Simulation summary

We ran PBEsol on ScMnRuGe2 in No. 119 and found that its magnetic moment is 0.56 Bohr magnetons per atom.

We ran TASK on HgSnSeTe in No. 186 and found that its strong-absorption onset (α = 10 μm⁻¹) is 1.944 eV, its reflectivity at 589 nm is 34.22 %, its RI at 589 nm is 3.655, its k (589 nm) is 0.747, its RI at 193 nm is 1.651 and its k (193 nm) is 1.564.

We ran HSE06+D3 on ordered GaTe0.5S0.5 in No. 160 (-3% [1-100] uniaxial strain) and found that its me* is 0.20 m_e.

We ran AM05 on La3In3ZrTe8 in No. 166 (fixed Y3In3ZrTe8 cell) and found that its theoretical energy gap is 0.00 eV.

When B2 CoGa in Pm-3m (+1.5% biaxial strain in the (111) plane, other dimensions held) is calculated with r2SCAN, the avg. NN distance rNN is 2.463 Å, the smallest first-neighbour distance of gallium is 2.463 Å and the longest Ga–neighbour distance in the first coordination sphere is 2.496 Å.

We ran PBEsol on MnNF in No. 31 (at p = 8 GPa) (remark: doubtful: it relaxed to a cell whose proportions differ from the given one's by over 8%) and found that its magnetic moment is 0.00 Bohr magnetons per atom.

When Mg3Y3RhCuZn in No. 190 is calculated with r2SCAN, the V/N is 21.4 Å^3/atom.

We ran PBEsol on ordered ZnSe0.2Te0.8 in No. 119 and found that its formation enthalpy is -0.44 eV/atom.